[DFT (PBE)] Sn3GeO8 (space group Immm), -0.75% axial strain in the [010] direction: E_strained − E_unstrained = 0.726 meV/atom, applied uniaxial stress (σ > 0 for tension) = -2.345 GPa